Within LAK, MgPb₂S₂Se (space group #71) is found to have a formation energy of -0.94 eV per atom.
scheelite-type CaMoO4 (space group I41/a) (+3% biaxial strain in the (110) plane, other dimensions held) was studied in DFT-PBEsol, where its energy relative to the unstrained cell equals 11.96 meV/atom and its mean in-plane stress, positive in tension equals 4.598 GPa.
Within r²SCAN50, SiGe₃ (space group #160) (+3% biaxial strain in the (0001) plane) is found to have a volume of 22.5 Å³ per atom.
Within PET-OMat-S+D3(BJ) (machine-learned potential), LaScIn2N4 (space group C2/m) is found to have a formation energy of -0.80 eV per atom.
MgZn₂SeTe₂ (space group #44) (+6.75% shear strain between [100] and [010]) was studied in hybrid DFT (HSE06), where its theoretical band gap equals 2.46 eV.
Within DFT-PBEsol, yttrium sulfide (space group #164) (remark: without LO-TO splitting) is found to have a highest zone-center phonon of 309 cm⁻¹.
BaMnSi (space group #129) was studied in rVV10, where its formation energy equals -0.24 eV per atom.
Within r²SCAN+D3(BJ)-ATM, Si₇Ge₅P₁₆ (space group #1) (remark: doubtful) is found to have an electron effective mass of 0.62 electron masses.
Ca2OSe (space group I-42d) was studied in DFT (LDA) (remark: doubtful: it includes the strain energy of another functional's geometry), where its formation energy equals -2.53 eV per atom.
Hg₂Zn₃S₂Te₃ (space group #160) (-0.5% biaxial strain in the (10-10) plane) was studied in DFT (r2SCAN) (remark: without LO-TO splitting), where its highest zone-center phonon equals 319 cm⁻¹.
VPdNi₂Ge₂ (space group #99) was studied in DFT-PBEsol, where its density of states within about 0.2 eV of the Fermi level equals 0.938 states/eV per atom, its shear modulus (Hill average) equals 55.68 GPa, its Young's modulus (Hill average) equals 151.8 GPa, its elastic constant C11 equals 221.7 GPa, its elastic constant C12 equals 159.3 GPa and its elastic constant C13 equals 156.7 GPa.
ZnPInS4 (space group Imma) was studied in hybrid DFT (HSE06), where its theoretical smallest direct gap equals 1.786 eV.